Computed values

We ran HSE06 hybrid DFT on C on O's site near the interface of amorphous SiO2 on amorphous InGaZnO4 (2.5 Å into the amorphous InGaZnO4 from interface 2) (remark: one site in one model; one charge is only metastable; includes a wider rearrangement of the stack; an unsure charge correction; its depth differs with its charge; this method missed its lab check) and found that its (+4/+3) charge transition level above the VBM of amorphous InGaZnO₄ is 3.65 eV.